## BSe (space group R-3m)
LDA results
formation energy per atom: -0.15 eV atom⁻¹

## MgPb<sub>5</sub>Se<sub>3</sub>S<sub>3</sub> (space group P4/mmm)
r2SCAN results
formation energy per atom: -0.78 eV atom⁻¹

## CuCoPt<sub>4</sub>Ru<sub>2</sub> (space group C222)
PBEsol results
formation energy per atom: 0.05 eV atom⁻¹

## FeLaC<sub>2</sub> (space group Cc)
r2SCAN results
formation energy per atom: -0.24 eV atom⁻¹